Calculated properties

We ran HSE06 ΔSCF on r²SCAN+rVV10 geometries on an F atom (bonded to Mo, and to Hf of the surface; one of 3 alike) of intact adsorbed MoF6 on bare monoclinic HfO2(-111) (coverage 0.76 per nm²) (remark: its lab check passed, but had no case like this; at best metastable, as a reacted form is lower) and found that its EB(F 1s) (adsorbate-free surface E_vac = 0, calibrated to one experimental line) is 690.89 eV. We ran r²SCAN on bulk GaAs (F-43m) in which 1.56% of the gallium sites are occupied by cadmium (impurity density 3.4×10²⁰ cm⁻³) (periodic charge-neutral doping, pristine r2SCAN lattice constants, SOC not included) (remark: not checked against measurements) and found that its impurity scattering potential for holes (rms matrix element times cell volume) at q = 0.48 Å⁻¹ and 0.20 eV from the valence band edge is 61 eV Å³. We ran r²SCAN+rVV10 on OH adsorbed on Si(100)-(2×1), with one Cl on each dimer atom (coverage 0.85 per nm², intact) (remark: not checked against measurements; at best metastable, as a reacted form is lower in r2SCAN+rVV10; a bond of the surface opens) and found that its E_ads (negative for stable adsorption) is -2.75 eV. We ran r²SCAN+rVV10 on a T-phase (P42/nmc) ZrO2 (110) film with 6 layers of metal ions and vacuum on both sides (planes indexed using lattice constants 3.6, 3.6, 5.2 Å, surface oxygen replaced by NH, 1 on each face of the 26 Å² cell) (remark: not checked against measurements; it may have no barrier to the lower form; sensitive to the arrangement of H; only metastable; the k-mesh can miss a band edge) and found that its χ (bulk CBM, two-surface average) is 2.55 eV. We ran r²SCAN+rVV10 on one Y atom on free-standing pristine monolayer InSe (where it lands) and found that its QB(Y) is 1.75 e, its Hirshfeld spin moment of Y is 0.12 Bohr magnetons, its net spin moment is 1 Bohr magnetons, its nearest-neighbor Y–Se distance is 2.71 angstrom and its nearest-neighbor Y–In distance is 2.89 angstrom. When a T-phase (P42/nmc) Hf0.5Zr0.5O2 (101) film with 6 layers of metal ions and vacuum on both sides (indexed on a 3.6 × 3.6 × 5.2 Å cell, Hf and Zr in alternate planes, bare, doped with 1 Ge for Hf per 45 Å² cell, dopants in the outermost cation layer) is calculated with PBEsol on r²SCAN+rVV10 geometries (remark: not checked against measurements), the Ge dopant formation energy with rutile GeO2 as source and monoclinic HfO2 as sink is 0.097 eV per Ge and the change in vacuum-level discontinuity on dopant incorporation (surface near the dopants minus remote surface) is -0.01 eV. We ran r²SCAN+rVV10 on SrTiO3 (perovskite, 4 f.u. cell, 1 Zr in place of Ti) ((001) epilayer with -2% biaxial strain, sp. gr. P4, pseudocubic a ≤ b) (remark: not checked against measurements; for one orientation of the dopants; the cell is polar, so this may be a frozen ferroelectric's response; omits the quantum motion that keeps real SrTiO3 non-polar; includes local shifts around the defects) and found that its ionic polarisation using formal charges is 11.9 μC cm⁻². We ran LDA on r²SCAN+rVV10 geometries on Mn in place of Ti at the 180° domain wall on (100) in tetragonal PbTiO3 (with a and b clamped to SrTiO3, charge 0, defect at (0.5, 0.5, 0.5) of the non-polar parent's cell, one defect per 65 Å² of wall) (remark: not checked against measurements) and found that its trapping energy of the defect at the domain wall, positive if attractive is 0.112 eV and its absolute difference in defect energy between the two domains is 0.001 eV. We ran LAK on r²SCAN geometries on a Ga atom (bonded to 5 O at 1.89 to 2.01 Å) in amorphous multicomponent oxide with In, Ga and Zn cations in a mole ratio of 4:2:3 (no defects, quench #4) (remark: such values missed their lab check; a learned potential made the glass) and found that its ⁷¹Ga NMR quadrupolar coupling parameter C_Q is 13.1 MHz. When an S atom (bonded to H and C, and to Ni of the surface) of intact adsorbed BuSH on bare NiAl(110) (coverage 1.08 per nm²) is calculated with RPBE ΔSCF on r²SCAN+rVV10 geometries (remark: not checked against measurements), the core-level S 2p3/2 binding-energy shift (relative to S bonded to H and C in gaseous BuSH, after adding the adsorbate-free surface's work function) is -0.78 eV. We ran r²SCAN with semicore states on an O atom (bonded to 1 In, 1 Ga and 1 Zn at 1.85 to 2.07 Å) in low-density amorphous InGaZnO4 (4.75 g/cm³) (no defects, quench #4) (remark: such values missed their lab check; a learned potential made the glass) and found that its NQCC C_Q for ¹⁷O is 3.80 MHz. We ran rev-vdW-DF2 on Ti(HCl)(NH2)Cl2 on the N/Ti-terminated (100) surface of TiN and found that its net QTAIM charge on the adsorbate is -0.37 e, its change in work function due to adsorption of one adsorbate per 1.07 nm² is 0.24 eV and its highest harmonic vibrational frequency of the adsorbate is 3429 cm⁻¹. We ran ωB97M-V//ωB97X-D3(BJ) on the GeF2⁺ + H + 2e⁻ channel in electron ionization of gaseous GeHF2 (remark: not checked against measurements) and found that its thermodynamic threshold energy at 0 K is 12.47 eV. We ran LAK on r²SCAN geometries on a Zn atom (bonded to 4 O at 1.89 to 2.03 Å) in a-In-Zn-O (cation ratio In:Zn = 1:3) (no defects, quench #4) (remark: such values missed their lab check; a learned potential made the glass) and found that its nuclear quadrupole coupling constant C_Q of ⁶⁷Zn is -18.4 MHz. We ran r²SCAN-D4//PBE0-D3(BJ) on the gas-phase reaction AgCl(N2) → AgCl + N2 (remark: not checked against measurements) and found that its ΔH_diss(298 K) of the bond is 67.4 kJ/mol. We ran PBEsol on r²SCAN geometries on Mn substituting for Au at the unstable stacking fault for 1/6[11-2] slip on (111) in gold (space group Fm-3m) (remark: not checked against measurements) and found that its E_seg at the site nearest the fault plane, negative for binding is 0.058 eV and its E_seg at the most stable site near the fault, negative for binding is -0.001 eV. We ran transition-state theory on RPBE with r²SCAN+rVV10's prefactor on a single Mo adatom on Mo(110) with the in-plane lattice expanded by 1.5% in both directions (remark: not checked against measurements) and found that its jump rate per path along the easiest diffusion direction at 25 °C is 540 s⁻¹, its jump rate per path along the easiest diffusion direction at 100 °C is 45000 s⁻¹, its jump rate per path along the easiest diffusion direction at 250 °C is 6.8e+06 s⁻¹ and its jump rate per path along the easiest diffusion direction at 400 °C is 1.1e+08 s⁻¹. When the reaction O-[C6H15Si]* + Hf(NMe2)4 → O-Hf(NMe2)3* + [C6H15Si]NMe2 (Hf(NMe2)4 = tetrakis(dimethylamido)hafnium) at a full inhibitor layer of butyl(dimethylamino)dimethylsilane (bound by SiMe2(nBu)(NMe2) + H* → SiC6H15* + C2H7N; 2.1 per nm²), less one molecule per cell, on amorphous SiO2 with 4.1 OH per nm² (1.45 nm² cell) is calculated with optB88-vdW//r²SCAN+rVV10 (remark: not checked against measurements; an unconfirmed saddle; one patch of a glass that a learned potential made; the slab has a lower form), the transition-state energy relative to the separated reactants is 0.68 eV and the activation energy Ea referenced to the adsorbed state is 2.12 eV. When the Σ19 (532)[-111] symmetric tilt grain boundary in fcc Al is calculated with RPBE (remark: the same calculation in r2SCAN missed its lab check), the γGB is 0.493 J m-2. When HfO2, tetragonal, S.G. P42/nmc, cation sites 12.5% Ga and 12.5% Nb (0 GPa, Hf24Ga4Nb4O64 quasirandom supercell, single configuration) is calculated with HSE06 on r²SCAN+rVV10 geometries (remark: not checked against measurements; the tetragonal cell is distorted, and is tetragonal only on average), the calculated energy band gap (counting any defect levels) is 4.6 eV. When S_ad on free-standing ML 2H-WS2 at 4% tensile biaxial strain is calculated with r²SCAN+rVV10, the q at EF = E_VBM + Eg/2 is 0.00 e. When the product complex of the gas-phase reaction Al(CH3CH(CH3)O)(CH3)2 + Si(OH)(OSiH3)3 → Al(OSi(OSiH3)3)(CH3)2 + CH3CH(CH3)OH (singlet; second reactant: a molecular model of a lone silanol; surface modeled: silica) is calculated with PW6B95-D3(BJ)//ωB97X-D3(BJ) (remark: not checked against measurements), the enthalpy change from the free reactants at 298 K is -152.0 kJ/mol. When a Fe interstitial in Al7N8Sc (space group Cm) (ordered phase of the alloy, optimal growth conditions for incorporation, Fe chemical potential 0 eV relative to its elemental reference) is calculated with r²SCAN with HSE06 band edges (remark: a lower state may be missing; an unsure finite-size correction; not checked against measurements), the energy of formation for net charge +4 with the electron chemical potential at the VBM is -1.36 eV and the energy of formation for net charge +3 with the electron chemical potential at the VBM is -1.67 eV. When the isolated neutral As–Te diatomic system (ΔE = E_pair − ΣE_atom, lowest electronic state identified) is calculated with scalar-relativistic Hartree-Fock (remark: not checked against measurements), the interaction energy at a separation of 0.8 Å is 518.3 eV, the interaction energy at a separation of 0.9 Å is 318.2 eV, the interaction energy at a separation of 1 Å is 200.3 eV, the interaction energy at a separation of 1.1 Å is 130.0 eV, the interaction energy at a separation of 1.2 Å is 86.45 eV and the interaction energy at a separation of 1.3 Å is 58.16 eV.